r2SCAN+rVV10 run on orthorhombic Si2Se (space group Cmcm, no. 63) finished: mean phonon frequency (Si) = 343 cm-1, mean phonon frequency (Se) = 138 cm-1